DFT results

According to HSE06, Si on As's site next to a vacancy of As in zinc-blende GaAs in F-43m (charge -1, spin 1/2, about C1 symmetry, nucleus: As with 4 Ga at 2.45 to 2.49 Å, 2.49 Å from the atom with the most spin) (remark: this charge is never the stable one) has a ⁷⁵As nuclear quadrupole coupling constant of 23.3 MHz, a quadrupolar asymmetry parameter ηQ of 0.62, a site spin magnetisation (Voronoi-cell integration) of 0.059 electrons, a spin-up minus spin-down s occupation in the atom's PAW sphere of 0.006 electrons, a Np↑ − Np↓ in the atom's PAW sphere of 0.023 electrons and an atomic d spin population ρd (PAW sphere) of 0.002 electrons.
According to HSE06, a complex of silicon-site arsenic and silicon on the carbon site (AsSi–SiC) in 4H-SiC (4H polytype, charge 0, spin 1/2, on the hexagonal site of C and the quasi-cubic site of Si, about Cs symmetry, nucleus: As with 3 C at 1.97 to 1.98 Å and 1 Si at 2.21 Å, part of the defect and with the most spin) (remark: this charge is never the stable one) has a ⁷⁵As nuclear quadrupole coupling constant of -154 MHz, a quadrupolar asymmetry parameter ηQ of 0.02, a site spin magnetisation (Voronoi-cell integration) of 0.162 electrons, a spin-up minus spin-down s occupation in the atom's PAW sphere of 0.056 electrons, a Np↑ − Np↓ in the atom's PAW sphere of 0.017 electrons and an atomic d spin population ρd (PAW sphere) of 0.028 electrons.
According to DD-PBE0 on HSE06 geometries, a complex of nitrogen-site arsenic and gallium-site beryllium (AsN–BeGa) in GaN (charge 0, spin 1/2, about Cs symmetry, nucleus: As with 1 Be at 2.28 Å and 3 Ga at 2.29 to 2.30 Å, part of the defect and with the most spin) has a ⁷⁵As nuclear quadrupole coupling constant of 205 MHz and a site spin magnetisation (Voronoi-cell integration) of 0.447 electrons.
According to r²SCAN on HSE06 geometries, a complex of silicon-site arsenic and silicon-site gallium (AsSi–GaSi) in quartz (SiO₂) in P3₂21 (charge -1, spin 1/2, about C1 symmetry, nucleus: As with 4 O at 1.69 to 1.88 Å, part of the defect and with the most spin) (remark: this charge is never the stable one) has a ⁷⁵As nuclear quadrupole coupling constant of -127 MHz and a site spin magnetisation (Voronoi-cell integration) of 0.374 electrons.